Simulation summary

Task: estimate the HSE06-D3(BJ)//r2SCAN+rVV10 result for the etch step (*Si)2(*SiH)SiH + HCl(g) → (*Si)(*SiH)SiHCl + *SiH (HCl breaking the Si-Si back bond; biaxially strained by +2%) on Si(100)-(2×1), with one H on each dimer atom (1.23 nm² cell) (remark: not checked against measurements).
Answer: adsorption energy E_ads before reaction (negative = exothermic) -0.24 eV and energy of reaction (infinitely separated reactants to product) -0.29 eV

Q: What does rev-vdW-DF2//r2SCAN+rVV10 give for the reaction O-H* + SiMe3(NC4H8) → O-SiMe2(NC4H8)* + CH4 (first ligand exchange) on α-cristobalite SiO2(101) terminated by 4.9 non-geminal single silanol groups per nm² (surface cell area 1.63 nm²) (remark: not checked against measurements)?
A: The E_ads before reaction (negative = bound) is -0.99 eV, the E_rxn (separated products vs. separated reactants) is -1.71 eV, the energy change from the separated reactants to the separated products, at the energetically preferred site found is -2.02 eV, the reaction energy excluding product desorption (separated reactants to adsorbed products) is -1.86 eV and the desorption energy of the gas-phase product is 0.15 eV.